GeSi2N4 (space group Cc), neutral Si vacancy (site 1 of 2), 28-atom cell, from the pure elements / PBE / E_f 9.72 eV
WNbS3Te (space group #156), neutral sulfur vacancy (V_S) (site 2 of 3), 24-atom cell, from the pure elements / r²SCAN+rVV10 / E_f 4.07 eV
Hf2Zr3N5 (space group C2/m), neutral N interstitial, 30-atom cell, from the pure elements / r²SCAN (remark: doubtful: it includes the strain energy of another functional's geometry) / E_f 2.36 eV
Li-Mg compound Li3Mg2 (space group #2), neutral lithium on the magnesium site (Li_Mg), 35-atom cell, Li-rich / PBEsol (remark: doubtful: it includes the strain energy of another functional's geometry) / E_f -0.08 eV
K5Te3 (space group I4/m), neutral Li interstitial, 32-atom cell, K-rich / r²SCAN (remark: doubtful: it includes the strain energy of another functional's geometry) / E_f -1.09 eV
HfNbN2 (space group P-3m1), neutral Hf vacancy, 32-atom cell, from the pure elements / LDA / E_f 3.41 eV
tantalum tungsten molybdenum phosphide (TaWMoP3) (space group #38), neutral tungsten on the tantalum site (W_Ta), 30-atom cell, from the pure elements / vdW-DF-cx (remark: doubtful: it includes the strain energy of another functional's geometry) / E_f 1.03 eV
beta-GaAlO3 (space group C2/m), neutral Ga vacancy, 30-atom cell, from the pure elements / PBE / E_f 9.32 eV
niobium chromium nitride (NbCrN) (space group #129), neutral hydrogen interstitial defect (H_i), 24-atom cell, from the pure elements / PBE / E_f 0.38 eV
Zr2AlN (space group P63/mmc), neutral H interstitial, 32-atom cell, from the pure elements / PBE / E_f -0.11 eV
Ti-Cu-Al compound Ti2CuAl (space group #123), neutral boron interstitial defect (B_i), 32-atom cell, from the pure elements / PBEsol / E_f 0.28 eV
MgSiO3 (space group C2/m), neutral Mg-on-Si antisite, 30-atom cell, from the pure elements / BLYP (remark: doubtful: it includes the strain energy of another functional's geometry) / E_f 3.14 eV
cubic perovskite BaSnO3, neutral tin self-interstitial (Sn_i), 35-atom cell, from the pure elements / PET-OMat-S (machine-learned potential) / E_f 7.94 eV
Si2GeSn (space group R3m), neutral Sn interstitial, 52-atom cell, from the pure elements / LDA (remark: doubtful: it includes the strain energy of another functional's geometry) / E_f 2.24 eV
ordered Hf0.5Zr0.5SiO4 (space group #119), neutral oxygen vacancy (V_O) (site 2 of 2), 36-atom cell, from the pure elements / revPBE (remark: doubtful: it includes the strain energy of another functional's geometry) / E_f 5.27 eV
Be3CS (space group #156), neutral beryllium vacancy (V_Be) (6-fold site), under -1.2% of biaxial strain in the (0001) plane (on the ordered crystal's own axes), 35-atom cell, from the pure elements / PBE+D3(BJ) / E_f 2.09 eV
silver yttrium oxide (AgYO2) (space group #194), neutral copper interstitial defect (Cu_i), 32-atom cell, from the pure elements / MACE-MPA-0 (machine-learned potential) (remark: doubtful) / E_f 1.57 eV
calcium indium arsenide (Ca3In2As4) (space group #58), neutral indium on the arsenic site (In_As) (6-fold site), 36-atom cell, from the pure elements / PBEsol (remark: doubtful) / E_f 2.18 eV
MoVS2Se2 (space group #187), neutral vanadium vacancy (Vac_V), 24-atom cell, from the pure elements / PET-OMat-S (machine-learned potential) (remark: doubtful: it includes the strain energy of another functional's geometry) / E_f 5.26 eV
luzonite AlGa3As4 (space group P-43m), neutral Al vacancy, 64-atom cell, from the pure elements / r²SCAN+rVV10 (remark: doubtful: it includes the strain energy of another functional's geometry) / E_f 4.18 eV
ordered Ga0.5Al0.5P (space group #160), neutral gallium on the aluminum site (Ga_Al), 28-atom cell, from the pure elements / PBE / E_f 0.42 eV
Co (space group #225), neutral carbon interstitial defect (C_i), 27-atom cell, from the pure elements / PBEsol (remark: doubtful) / E_f 0.39 eV
scandium aluminum indium nitride (Sc4AlInN6) (space group #65), neutral nitrogen vacancy (V_N) (site 2 of 4), 24-atom cell, from the pure elements / PBE / E_f 1.56 eV
Ga2SeS, neutral Ga vacancy (next to 1 Ga and 3 Se) in a sheet, 36-atom cell, from the pure elements / PET-OMat-S (machine-learned potential) / E_f 2.08 eV
MgCd2PAs (space group #156), neutral magnesium vacancy (V_Mg), 30-atom cell, from the pure elements / LDA (remark: doubtful: it includes the strain energy of another functional's geometry) / E_f 2.12 eV
γ-MoC (space group #187), neutral molybdenum vacancy (V_Mo), 36-atom cell, Mo-rich / PET-OMAD-S (machine-learned potential) / E_f 5.24 eV
FePt2Hg (space group P4/mmm), neutral Fe vacancy, 32-atom cell, from the pure elements / PBE / E_f 1.58 eV
indium oxide (In2O3) (space group #160), neutral oxygen vacancy (V_O) (site 2 of 3), 35-atom cell, O-rich / optB88-vdW (remark: doubtful: it includes the strain energy of another functional's geometry) / E_f 3.25 eV
ScBiSSeTe, neutral tellurium on the sulfur site (Te_S) (next to 2 Bi and 4 Sc) in a sheet, 20-atom cell, from the pure elements / PET-OMAD-S (machine-learned potential) / E_f 1.13 eV
gallium aluminum phosphide (Ga2AlP3) (space group #119), neutral oxygen interstitial defect (O_i), 30-atom cell, from the pure elements / PW91 (remark: doubtful: it includes the strain energy of another functional's geometry) / E_f -1.50 eV
ordered Ge0.75Si0.25O2 (space group #71), neutral oxygen vacancy (V_O) (site 2 of 3), 36-atom cell, from the pure elements / PBE / E_f 4.29 eV
scandium aluminum gallium nitride (Sc3AlGa2N6) (space group #12), neutral gallium vacancy (V_Ga), 36-atom cell, from the pure elements / PBE / E_f 5.13 eV